compound; space group; case; method; remark; average electron effective mass [mₑ]
ordered Hf0.5Zr0.5GeO4; I-4; -1.5% uniaxial strain along [110], other dimensions held; DFT (PBE); doubtful; 0.81